| crystal | case | functional | length of the shortest bond between central W and ligand Cl [Å] | longest center-to-ligand W–Cl distance [Å] | internuclear separation R(W–O) [Å] | narrowest Cl–W–Cl angle [deg] | widest Cl–W–Cl angle [deg] | θ_min(Cl–W–O) [deg] |
|---|---|---|---|---|---|---|---|---|
| gaseous WCl5(OSiMe3)⁻ | doublet, anion of: pentachloro(trimethylsiloxo)tungsten | ωB97X-D3(BJ) | 2.333 | 2.391 | 1.824 | 87 | 179 | 88 |